Simulation summary

When Mg$_4$ZrAg$_5$(110) surface (P4/mmm) (thickness t = 9.0 Å) is calculated with DFT-r2SCAN, the work function is 4.0 eV. When RuNi$_2$Cu(11$\bar{2}$0) surface (R3m) (thickness t = 7.7 Å) is calculated with DFT-r2SCAN, the work function is 4.2 eV. We ran r2SCAN+D4 on the (10-10) surface of Rb3Na2AuSb2 (R-3m) (8.3 Å film) and found that its work function is 2.6 eV. We ran DFT-PBEsol on the (010) surface of CaPtSi (P21/c) (8.6 Å film) and found that its work function is 3.6 eV. We ran DFT-HSE06 on Fe$_2$Co$_2$PtNi(10$\bar{1}$0) surface (P$\bar{3}$m1) (thickness t = 10.5 Å) and found that its work function is 4.0 eV. In experiments on HfSi2 (Cmcm), the work function is 4.51 eV (298 K). We ran DFT-HSE06 on hafnium disilicide(11$\bar{2}$0) surface (P6$_2$22) (thickness t = 10.6 Å) and found that its work function is 3.4 eV. When a 2D slab of HfNbSn$_2$S$_8$ is calculated with r2SCAN+D3(BJ)-ATM, the work function is 5.7 eV. When the (110) surface of LaYInGa (P4mm) (7.8 Å film) is calculated with DFT-r2SCAN, the work function is 3.5 eV. When a thin (10$\bar{1}$1)-oriented layer of Ti$_3$In$_2$ (thickness ≈ 8 Å, indexed as {411} in the underlying cubic cell, Cd substituted for the outermost In) is calculated with DFT-r2SCAN (remark: doubtful), the work function is 4.0 eV. We ran DFT (LDA) on TiTaIr$_2$(110) surface (P4/mmm) (thickness t = 10.2 Å) and found that its work function is 4.8 eV. We ran DFT-HSE06 on TiPdSi(10$\bar{1}$0) surface (P$\bar{6}$2m) (thickness t = 14.7 Å) and found that its work function is 4.4 eV. When the (110) surface of B19 WIr (Pmma) (10.5 Å film) is calculated with r2SCAN+SOC, the work function is 4.6 eV. When YPd$_3$Au$_4$(100) surface (I4/mmm) (thickness t = 10.2 Å) is calculated with DFT-PBEsol, the work function is 4.6 eV. When the (100) surface of NiZrP2 (P4/nmm) (5.4 Å film) is calculated with AM05, the work function is 4.0 eV. When dihafnium selenide(0001) surface (P6$_3$/mmc) (thickness t = 12.2 Å) is calculated with DFT-r2SCAN, the work function is 4.2 eV. When SrNiSi$_2$(11$\bar{2}$0) surface (R3m) (thickness t = 9.7 Å) is calculated with optB86b-vdW, the work function is 3.5 eV.